DFT results

According to r²SCAN, Ba2Pd3Sn4Ge in P-4m2 has an absorption cross section per unit volume of a small sphere in water from 400 to 700 nm of 24 μm²/μm³ and an absorption cross section per unit volume of a small sphere in water from 700 to 1350 nm of 5.3 μm²/μm³.
At the r²SCAN level, Ti5Zn2Ga5 in C2/m shows an absorption cross section per unit volume of a small sphere in water from 400 to 700 nm of 14 μm²/μm³ and an absorption cross section per unit volume of a small sphere in water from 700 to 1350 nm of 4.8 μm²/μm³.